formula, system, method, remark, equilibrium charge state over the entire bandgap of amorphous InGaZn4O7 [e]
In_Al near the a-Al2O3/a-InGaZn4O7 interface, "5.1 Å from interface 2 in a-Al2O3, coordinated by 5 O", TASK, one site in one model; shallow levels aren't counted, 0.00